With DFT (r2SCAN), we obtain for a neutral Cd vacancy in CdAl2SnO6 (R3) (40-atom cell) a net spin moment of the cell of 2 μB and a largest spin moment on one atom of 0.371 μB.
Calculations on Sc2Ba2Sb2P (I4/mmm) with DFT (r2SCAN) yield a lattice constant a of 4.980 Å, a lattice constant c of 17.73 Å, a density of 4.826 g/cm³, a mean distance to the nearest neighbour of 2.870 Å and a shortest distance between two atoms of 2.490 Å.
Calculations on the (11-20) surface of SrNiF6 (R-3m) (7.1 Å film) with r2SCAN-L yield an electron affinity of 7.1 eV.
Calculations on the neutral W vacancy (V_W) (site 3 of 3) in W3NbS6Se2 (P3m1) (48-site supercell) with optB88-vdW yield a density of states within about 0.4 eV of the Fermi level of 0.359 states/eV per atom.
With MVS, we obtain for VTeI (P21/m) a magnetic moment of 0.7 μB/atom.
With hybrid DFT (HSE06), we obtain for cubic elpasolite HoNaRb2F6 a largest spin moment on one atom of 3.932 μB.
With HSE12, we obtain for the PtCs2F4Cl2(100) surface (I4/mmm) (7.0 Å thin film) a calculated band gap of 4.4 eV.
Calculations on the neutral Co vacancy (V_Co) in Pt2CoCr (P4/mmm) (32-site supercell) with DFT-PBEsol (remark: doubtful) yield a density of states within about 0.4 eV of the Fermi level of 1.021 states/eV per atom, a spin polarisation near the Fermi level of 76.81 %, a net spin moment of the cell of 10.4 μB and a largest spin moment on one atom of 2.625 μB.
With rev-vdW-DF2, we obtain for the Al2La8Ge(100) surface (C2/m) (8.8 Å thin film) a work function of 3.0 eV.
Calculations on Ta substituting for Ge (Ta_Ge) in Bi2Ge3O9 (P63/m) (substituted fraction x = 1/6) with HSE06+D3(BJ) yield a calculated widest gap near the Fermi level of 4.151 eV and a calculated gap between filled and empty levels of 0.000 eV.
With DFT-PBEsol, we obtain for Zn4Pt5W (P4/mmm) a lattice constant a of 2.793 Å, a lattice constant c of 18.22 Å, a density of 16.59 g/cm³, a mean distance to the nearest neighbour of 2.679 Å and a shortest distance between two atoms of 2.655 Å.
Calculations on ZrS2 (P21/m) with r2SCAN+rVV10 yield a volume of 20 Å³/atom.